NbMoSe3Te in P3m1 by r2SCAN+rVV10 (remark: without LO-TO splitting) => highest Γ-point phonon frequency 336 cm^-1
InAl3P3N in P3m1 by DFT-r2SCAN => density 3.311 g cm⁻³, average nearest-neighbor distance 2.217 Å, length of lattice vector a 3.761 Å, c 12.39 Å, mean bond length between the N site and its 4 nearest neighbours 2.129 Å
CsLi₂F₃ in I4/mmm by DFT-PBEsol => maximum zone-centre phonon frequency ω_max of the modelled cell 427.4 cm^-1
Rb₂SiP₂ in Ibam by r2SCAN+D3(BJ) => static dielectric constant κ 8
Y3CoZn2 in P4/mmm by PET-OMat-S (machine-learned potential) => ΔHf -0.3 eV/atom
BaPtSnGe₂ in I4mm by DFT-HSE06 => near-Fermi-level density of states (DOS, window half-width ≈ 0.2 eV) 0.307 states/eV per atom
CuAuCdGeS₃Te in P1 by DFT-HSE06 => average electron effective mass 0.23 m₀
Ta₁₀MoW in C2/m, +0.75% biaxial strain in the (001) plane by DFT (LDA) => near-Fermi-level density of states (DOS, window half-width ≈ 0.4 eV) 1.144 states/eV per atom